Calculated properties

We ran LAK on r2SCAN geometries on an O atom (bonded to 1 In and 2 Zn; 3.90 Å from the defect) at interstitial H (charge +1; as a hydroxyl; nearest metals Zn at 2.3 Å, Zn at 2.6 Å, Zn at 2.6 Å, Zn at 2.7 Å and Ga at 2.8 Å) in a-InGaZnO4 (remark: such values missed their lab check; a learned potential made the glass; the sign means little, as η is near 1) and found that its ¹⁷O C_Q is 4.21 MHz.